According to r²SCAN, zirconium tin carbide MAX phase has an average volume per atom of 18.1 A^3/atom. At the r²SCAN level, tetragonal iridium gallium germanide (Ir3Ga2Ge5) (space group No. 139) shows an average volume per atom of 16.5 A^3/atom.